rock-salt TaC; HSE06 hybrid DFT; lattice constant a: 4.443 Å [experiment: a = 4.455 Å (rock-salt (B1), most probable value of several determinations)]